Calculated properties

| crystal | space group | system | method | conduction-band effective mass [m_0] |
|---|---|---|---|---|
| tetragonal BiOBr | - | (001) in-plane biaxial strain of -3% | LDA | 0.33 |
| Zn2TiO4 | P4322 | - | r²SCAN | 1.72 |
| cesium telluride (Cs2Te3) | Cmc2_1 | uniaxially strained by +2% along [100] | GGA-PBEsol | 0.49 |
| CuFeBr2I2 | P1 | biaxially strained by +2% in the (001) plane, cell otherwise fixed | r2SCAN+rVV10 | 4.91 |